| Formula | Space group | System | Theory | Result |
|---|---|---|---|---|
| Gd2Ti0.25Sn1.75O7 | Fd-3m | random alloy | r2SCAN | mean separation between nearest-neighbor titanium and oxygen atoms 1.98 angstrom; mean separation between nearest-neighbor tin and oxygen atoms 2.06 angstrom |
| Ta1.5Nb0.5GaC | P63/mmc | random alloy | r2SCAN | mean separation between nearest-neighbor tantalum and carbon atoms 2.17 angstrom; mean separation between nearest-neighbor niobium and carbon atoms 2.19 angstrom |
| Zr₀.₇₃₃Ta₀.₂₆₇C | Fm3̄m, no. 225 | randomly substituted solid solution | r2SCAN | mean separation between nearest-neighbor zirconium and carbon atoms 2.34 angstrom; mean separation between nearest-neighbor tantalum and carbon atoms 2.27 angstrom |
| In₀.₉₄₅Sb₀.₀₅₅P | F4̄3m, no. 216 | randomly substituted solid solution | r2SCAN+rVV10 | mean separation between nearest-neighbor indium and phosphorus atoms 2.55 angstrom; mean separation between nearest-neighbor antimony and phosphorus atoms 2.66 angstrom |
| Cu₃V₁.₅P₀.₅O₈ | P1̄, no. 2 | randomly substituted solid solution | r2SCAN | mean separation between nearest-neighbor vanadium and oxygen atoms 1.72 angstrom; mean separation between nearest-neighbor phosphorus and oxygen atoms 1.55 angstrom |
| MgSi0.5Ge0.5N2 | Pna21 | random alloy | r2SCAN | mean separation between nearest-neighbor silicon and nitrogen atoms 1.76 angstrom; mean separation between nearest-neighbor germanium and nitrogen atoms 1.85 angstrom |
| Cd0.5Zn0.5SnAs2 | I-42d | random alloy | r2SCAN+rVV10 | mean separation between nearest-neighbor cadmium and arsenic atoms 2.63 angstrom; mean separation between nearest-neighbor zinc and arsenic atoms 2.47 angstrom |
| Ca₂Ni₀.₅Co₀.₅WO₆ | P2₁/c, no. 14 | randomly substituted solid solution | r2SCAN+U | mean separation between nearest-neighbor nickel and oxygen atoms 2.08 angstrom; mean separation between nearest-neighbor cobalt and oxygen atoms 2.09 angstrom |
| Ge0.857Pb0.143Te | R3m | random alloy | r2SCAN+rVV10 | mean separation between nearest-neighbor germanium and tellurium atoms 3.05 angstrom; mean separation between nearest-neighbor lead and tellurium atoms 3.19 angstrom |
| Ca0.246Mg0.754O | Fm-3m | random alloy | r2SCAN | mean separation between nearest-neighbor calcium and oxygen atoms 2.28 angstrom; mean separation between nearest-neighbor magnesium and oxygen atoms 2.16 angstrom |
| Zr(Te₀.₂₄₀₅Se₀.₇₅₉₅)₂ | P3̄m1, no. 164 | randomly substituted solid solution | r2SCAN+rVV10 | mean separation between nearest-neighbor zirconium and tellurium atoms 2.90 angstrom; mean separation between nearest-neighbor zirconium and selenium atoms 2.69 angstrom |
| InAlAs (24.4% In) | F4̄3m, no. 216 | randomly substituted solid solution | r2SCAN+rVV10 | mean separation between nearest-neighbor indium and arsenic atoms 2.61 angstrom; mean separation between nearest-neighbor aluminum and arsenic atoms 2.46 angstrom |
| LiNb₀.₂₅Ta₀.₇₅O₃ | R3c, no. 161 | randomly substituted solid solution | r2SCAN | mean separation between nearest-neighbor niobium and oxygen atoms 2.00 angstrom; mean separation between nearest-neighbor tantalum and oxygen atoms 1.99 angstrom |
| Ir₀.₇₄₆Ag₀.₂₅₄ | Fm3̄m, no. 225 | randomly substituted solid solution | r2SCAN | average first-neighbour Ir–Ir interatomic distance 2.73 angstrom; mean separation between nearest-neighbor iridium and silver atoms 2.81 angstrom; average first-neighbour Ag–Ag interatomic distance 2.75 angstrom |
| CdTeSe (51.4% Se) | F4̄3m, no. 216 | randomly substituted solid solution | r2SCAN+rVV10 | mean separation between nearest-neighbor cadmium and tellurium atoms 2.81 angstrom; mean separation between nearest-neighbor cadmium and selenium atoms 2.66 angstrom |
| Ge₀.₆₂₅Fe₀.₃₇₅Se₂ | I4̄2d, no. 122 | randomly substituted solid solution | r2SCAN+rVV10 | mean separation between nearest-neighbor germanium and selenium atoms 2.37 angstrom; mean separation between nearest-neighbor iron and selenium atoms 2.33 angstrom |
| Al₃.₇₅Fe₀.₂₅C₃ | R3̄m, no. 166 | randomly substituted solid solution | r2SCAN | mean separation between nearest-neighbor aluminum and carbon atoms 2.06 angstrom; mean separation between nearest-neighbor iron and carbon atoms 2.08 angstrom |
| Hg₀.₈₆₇Ti₀.₁₃₃Se | F4̄3m, no. 216 | randomly substituted solid solution | r2SCAN+rVV10 | mean separation between nearest-neighbor mercury and selenium atoms 2.67 angstrom; mean separation between nearest-neighbor titanium and selenium atoms 2.53 angstrom |
| Ni₀.₃₃₃Ca₀.₆₆₇Nb₂O₆ | Pbcn, no. 60 | randomly substituted solid solution | r2SCAN+U | mean separation between nearest-neighbor nickel and oxygen atoms 2.12 angstrom; mean separation between nearest-neighbor calcium and oxygen atoms 2.33 angstrom |
| CaSn₀.₇₅Zr₀.₂₅O₃ | Pnma, no. 62 | randomly substituted solid solution | r2SCAN | mean separation between nearest-neighbor tin and oxygen atoms 2.07 angstrom; mean separation between nearest-neighbor zirconium and oxygen atoms 2.09 angstrom |
| Mg(V₀.₃₇₅Al₀.₆₂₅)₂O₄ | I4₁/amd, no. 141 | randomly substituted solid solution | r2SCAN+U | mean separation between nearest-neighbor vanadium and oxygen atoms 2.02 angstrom; mean separation between nearest-neighbor aluminum and oxygen atoms 1.92 angstrom |
| Sb1.75Y0.25S3 | Pnma | random alloy | r2SCAN+rVV10 | mean separation between nearest-neighbor antimony and sulfur atoms 2.66 angstrom; mean separation between nearest-neighbor yttrium and sulfur atoms 2.80 angstrom |
| LaLu₀.₂₅Sc₀.₇₅O₃ | Pnma, no. 62 | randomly substituted solid solution | r2SCAN | mean separation between nearest-neighbor lutetium and oxygen atoms 2.19 angstrom; mean separation between nearest-neighbor scandium and oxygen atoms 2.12 angstrom |
| (La₀.₁₂₅Gd₀.₈₇₅)₂O₃ | Ia3̄, no. 206 | randomly substituted solid solution | r2SCAN | mean separation between nearest-neighbor lanthanum and oxygen atoms 2.42 angstrom; mean separation between nearest-neighbor gadolinium and oxygen atoms 2.33 angstrom |